DFT results

Formula  Space group  Functional  Remark  ΔEf [eV per atom]
CaLiAs  I4/mmm  hybrid DFT (HSE06)  -  -0.99
O2 S1 Sb2  C2/c  DFT (r2SCAN)  -  -0.91
Hg2Zn3S3Te2  R3m  r2SCAN+D3(BJ)-ATM  -  -0.51
Bi3 Hf4 Sb1 Zn4  I4mm  DFT (PBEsol)  -  -0.24
Cl1 I2 Rb3  Cmcm  hybrid DFT (HSE06)  -  -1.79
ilmenite-type MnGeO3  R-3  DFT (PBEsol)  -  -1.59
ordered Ta0.5Nb0.5N  P31m  DFT (r2SCAN)  -  -1.35
As3 B1 In4 Sb2  Cm  r2SCAN+rVV10  -  -0.11
Au1 Cd1 Cu1 Ge1 S3 Te1  P1  hybrid DFT (HSE06)  doubtful: it includes the strain energy of another functional's geometry  -0.32
Au1 Sb1 Sn1  Pmn21  MS-PBEl  doubtful: it includes the strain energy of another functional's geometry  -0.20
Ge3 Se2 Sn3 Te4  Cm  rVV10  -  -0.26
ordered Ge2.5Si0.5C  R3m  BLYP  -  0.52